Computed values

Ta4TiTl3 in Cmmm by DFT (PBEsol) → ΔEf 0.3 eV per atom
InPd4Sb3, (010)-oriented film, thickness t ≈ 11 Å (ordered-cell indices), As substitution at the outermost Sb sites by HISS+SOC → theoretical band gap 0.0 eV
LaPtSn in P31m, indium-on-tin substitution (In_Sn), 1-in-9 replacement by PET-OMat-S (machine-learned potential) → ΔE_sub 0.2 eV
P2WO8 in P-1, hydrogen-on-oxygen substitution (H_O) (site 4 of 6), 1-in-32 replacement by rVV10 (remark: doubtful: the cell isn't fully relaxed) → total spin moment per cell 0.331 μ_B, largest on-site spin moment 0.067 μ_B
VCl2I in Amm2, neutral antisite iodine on the chlorine sublattice (I_Cl) (site 2 of 3), 32-atom host supercell by DFT (r2SCAN) → N(E) within ~0.4 eV of EF 0.398 states/eV per atom, electron spin polarization in an energy window around EF 96.93 %, total spin moment per cell 16 μ_B, largest on-site spin moment 1.890 μ_B
ordered Ga0.4Al0.6 in R-3m by HISS → N(E) within ~0.2 eV of EF 0.326 states/eV per atom
ordered Hf0.75Ti0.25Se2 in P2/m, arsenic-on-selenium substitution (As_Se) (site 3 of 4), x_As = 6.25% by HSE06+D3(BJ) → N(E) within ~0.4 eV of EF 0.169 states/eV per atom
cinnabar (mercury sulfide) in P3_221, niobium-on-mercury substitution (Nb_Hg), 1-in-12 replacement by hybrid DFT (HSE06) → theoretical largest energy gap near the Fermi level 1.010 eV, theoretical E_gap (HOMO-LUMO) 0.000 eV [measured: undoped HgS (cinnabar (alpha), P3121): band gap 2.1 eV (direct)]